| Compound | Space group | Functional | E_form [eV per atom] |
|---|---|---|---|
| AlRe5HfLu2 | C2, No. 5 | r²SCAN | -0.42 |
| Pd10Hf9 | P4/mmm, No. 123 | r²SCAN | -0.49 |